crystal	case	functional	remark	result
Si replacing W at the (103)[010] STGB in C11b WSi₂	one antisite atom per 1.00 nm²	r²SCAN	not checked against measurements	ΔE_seg^s, bulk WSi₂ substitutional site → most stable site on either fracture surface, antisite atom (negative if segregation is favored) -4.94 eV
Co in place of Si at the WSi₂(110) (tetragonal) / TiN(111) (Ti-terminated) coincidence interface	one solute atom per 0.71 nm², matched at 4:9 surface cells, rotated by 0.2°, TiN strained by 1.2% and 0.4%	r²SCAN	not checked against measurements; an idealized interface, with no sites tried inside the TiN; may not be fully relaxed; the conductor would break within itself first	surface segregation energy of a substitutional solute from bulk WSi₂ onto the WSi₂ fracture surface (< 0 when bound) -1.43 eV